First-principles data

According to GGA-PBEsol, Ni cluster with 2 atoms on H-covered Si(111), at one H per top Si atom (lowest-energy configuration found, surface reaction allowed) (remark: the same calculation in r2SCAN+rVV10 missed its lab check; an atom lies within the surface; the lowest form lies wholly beneath the top layer; includes the cost of raising sunken adatoms to the surface; it reacts with the surface, and a lower structure may well be missing) has an energy gain per atom on clustering of isolated adatoms (positive if clustering is favorable) of 0.07 eV.